{"formula": "Ga2CoSe4", "sg": "I-4, tetragonal", "xc": "DFT (r2SCAN)", "ratio of bulk modulus to shear modulus": 1.65, "longitudinal sound velocity vL [km/s]": 3.94, "shear sound velocity [km/s]": 2.28, "average speed of sound [km/s]": 2.53, "TD [K]": 262, "glass limit of κ_lat [W m⁻¹ K⁻¹]": 0.57}
{"formula": "PaAgNa2Se4", "sg": "P2/m, monoclinic", "xc": "r²SCAN+rVV10", "conduction-band effective mass [m_e]": 9.20}
{"formula": "Zr2CrTl2S6", "sg": "C2/m, monoclinic", "xc": "hybrid DFT (HSE06)", "calculated Eg [eV]": 0.92}
{"formula": "VCr2Ir3", "sg": "Cmmm", "xc": "DFT (r2SCAN)", "remark": "metallic, and in good metals electrons carry most of the heat", "ratio of bulk modulus to shear modulus": 1.71, "longitudinal sound velocity vL [km/s]": 5.56, "shear sound velocity [km/s]": 3.19, "average speed of sound [km/s]": 3.54, "TD [K]": 442, "glass limit of κ_lat [W m⁻¹ K⁻¹]": 1.2}
{"formula": "Zr2Si", "sg": "I4/mcm", "xc": "DFT (r2SCAN)", "Zr 4d PDOS at EF (states/eV/Zr atom)": 0.54, "Si 3p PDOS at EF (states/eV/Si atom)": 0.093}
{"formula": "IrHg2Li2O6", "sg": "C2/m, monoclinic", "xc": "DFT (r2SCAN)", "occupation n_5d per Hg atom": 9.7, "centre of gravity of the occupied Hg 5d states with respect to the top of the valence band [eV]": -7.06, "occupation n_5d per Ir atom": 6.1, "centre of gravity of the occupied Ir 5d states with respect to the top of the valence band [eV]": -5.03, "occupation n_2p per O atom": 5.0, "centre of gravity of the occupied O 2p states with respect to the top of the valence band [eV]": -3.48}
{"formula": "Hf4Rh5Pt", "sg": "C2/m", "xc": "DFT (r2SCAN)", "stiffness matrix element C46 [GPa]": -7.9}
{"formula": "ZnIrMgSi", "sg": "P-3m1, trigonal", "xc": "DFT (r2SCAN)", "unscreened Drude plasma energy [eV]": 5.35, "smallest principal Drude plasma energy ħω_p [eV]": 0.89, "energy of the lowest plasmon mode [eV]": 17.83, "total solar absorptance of an opaque surface [%]": 50, "daylight transmittance of a 10 nm film [%]": 38, "spectral width of the indefinite-permittivity range [eV]": 0.35}
{"formula": "HoPmNa2Se4", "sg": "P2/m, monoclinic", "xc": "r²SCAN+rVV10", "effective mass of holes in the a direction [m_e]": 0.66, "effective hole mass parallel to b [m_e]": 0.66, "hole effective mass perpendicular to the ab plane [m_e]": 1.9}
{"formula": "Ag2GeS3", "sg": "P21/c", "xc": "DFT (r2SCAN)", "mn* at 24° to the bc-plane normal [m_e]": 0.20, "effective mass of electrons along the crystallographic b axis [m_e]": 0.23, "effective mass mn* for electrons 5° away from [10−1] [m_e]": 0.24}
{"formula": "ZrCaP2", "sg": "R-3m, rhombohedral", "xc": "hybrid DFT (HSE06)", "calculated Eg [eV]": 0.00}
{"formula": "C14H12CdN8S2", "sg": "P-1, triclinic", "xc": "r²SCAN+rVV10", "bulk modulus [GPa]": 17}
{"formula": "LaYScTe3", "sg": "P21/m", "xc": "r²SCAN+rVV10", "lanthanum site moment [μB]": 0.04, "yttrium site moment [μB]": 0.17, "scandium site moment [μB]": 0.58}
{"formula": "BiY3Sb2", "sg": "P-3m1, trigonal", "xc": "r²SCAN+rVV10", "average Bader charge of Y [e]": 1.73, "average Bader charge of Bi [e]": -1.67, "average Bader charge of Sb [e]": -1.76}
{"formula": "Ba2AcPaN4", "sg": "P2/m", "xc": "DFT (r2SCAN)", "average volume per atom [Å³ per atom]": 20.1}
{"formula": "Pd2FeTi", "sg": "P4/mmm, tetragonal", "xc": "DFT (r2SCAN)", "average atomic basin volume of titanium from Bader analysis [Å3]": 9.7, "average atomic basin volume of iron from Bader analysis [Å3]": 12.5, "average atomic basin volume of palladium from Bader analysis [Å3]": 17.4}
{"formula": "VAlY3S7", "sg": "P6_3, hexagonal", "xc": "DFT (r2SCAN)", "stiffness matrix element C11 [GPa]": 115, "stiffness matrix element C12 [GPa]": 33.0, "stiffness matrix element C13 [GPa]": 45.4, "stiffness matrix element C33 [GPa]": 114, "stiffness matrix element C44 [GPa]": 44.5}
{"formula": "Cd3YP3", "sg": "P6_3/mmc, hexagonal", "xc": "DFT (r2SCAN)", "average Bader charge of Y [e]": 1.90, "average Bader charge of Cd [e]": 0.62, "average Bader charge of P [e]": -1.25}
{"formula": "YCuSn", "sg": "P63mc", "xc": "DFT (r2SCAN)", "L* value": 80, "a* coordinate in CIELAB color space": 0.00, "b* coordinate in CIELAB colour space": 9, "C* (CIELAB color)": 9}
{"formula": "Ag2SrGeSe2S2", "sg": "C2, monoclinic", "xc": "DFT (r2SCAN)", "S quadrupolar coupling magnitude [MHz]": 21.4, "S NQR frequency ν_NQR (highest line) [MHz]": 11.2}
{"formula": "BaPr2FeS5", "sg": "I4/mcm", "xc": "DFT (r2SCAN)", "shear modulus of elasticity [GPa]": 37.3, "modulus of elasticity [GPa]": 94.0, "Poisson ratio": 0.26, "calculated density [g/cm3]": 4.95, "hydrostatic bulk modulus [GPa]": 65.4, "universal anisotropy index A^U": 0.05}
{"formula": "Ba3ScSb3", "sg": "P21/c", "xc": "r²SCAN+rVV10", "average Bader charge of Ba [e]": 1.32, "average Bader charge of Sc [e]": 1.51, "average Bader charge of Sb [e]": -1.82}
{"formula": "Al2Sr3As4", "sg": "Pnnm, orthorhombic", "xc": "r²SCAN+rVV10", "ratio of bulk modulus to shear modulus": 1.56, "longitudinal sound velocity vL [km/s]": 4.57, "shear sound velocity [km/s]": 2.69, "average speed of sound [km/s]": 2.98, "TD [K]": 296, "glass limit of κ_lat [W m⁻¹ K⁻¹]": 0.62}
{"formula": "AgTl2I3", "sg": "R-3, rhombohedral", "xc": "r²SCAN+rVV10", "effective mass of holes in the a–b plane [m_e]": 1.5, "mh* along c [m_e]": 1.1}